First-principles data

crystal  symmetry  case  theory  remark  net magnetic moment of the simulation cell (spin only) [μ_B]  max. atomic spin moment m$_{s}$ [μ_B]
Rb$_{2}$SBr$_{3}$I$_{3}$  R3m, No. 160  Sr$_\text{Rb}$ defect (site 1 of 2), 25% Sr substitution  DFT-HSE06  doubtful  0.000  0.000